compound	system	functional	remark	E_ad (negative values indicate attraction to the surface) [eV]
AsH3 adsorbed on α-cristobalite SiO2(101) with 2.4 × 10¹⁴ OSiMe3 and 2.4 × 10¹⁴ OH per cm²	coverage 0.61 per nm², intact	RPBE-D3//r2SCAN+rVV10	not checked against measurements; one of several forms of this termination	-0.28
H2O on the fluorinated (001) surface of monoclinic HfO2 carrying 7.6 bridging F atoms per nm²	coverage 0.95 per nm², intact	ωB97M-V//r2SCAN+rVV10	not checked against measurements; one of several forms of this termination; the surface is metastable, as it has a lower form	-1.35
MeSH adsorbed on bare Si(100), with buckled dimers (p(2×2))	coverage 0.85 per nm², intact	RPBE-D3//r2SCAN+rVV10	the same calculation in r2SCAN+rVV10 missed its lab check; at best metastable, as a reacted form is lower in r2SCAN+rVV10	-1.12
Mo(C6H6)2 on Mo(110) with one threefold-hollow O per two surface Mo atoms in a (2×1) arrangement	coverage 0.89 per nm², intact	vdW-DF2	not checked against measurements; at best metastable, as a reacted form is lower in r2SCAN+rVV10	-1.14
H2Se adsorbed on the clean Ru(0001) surface	coverage 0.99 per nm², intact	r2SCAN+rVV10	this method missed its lab check; at best metastable, as a reacted form is lower in r2SCAN+rVV10	-1.21
NH adsorbed on the hydroxylated α-Al2O3 (0001) surface (15.3 bridging OH nm⁻²)	coverage 0.73 per nm², intact	ωB97M-V//r2SCAN+rVV10	not checked against measurements; at best metastable, as a reacted form is lower in r2SCAN+rVV10	-0.54
HF on a β-Si3N4(10-10) substrate with NH2 and NH areal densities of 4.5 and 4.5 nm⁻², respectively	coverage 0.76 per nm², intact	RPA@PBEsol//r2SCAN+rVV10	not checked against measurements	-0.62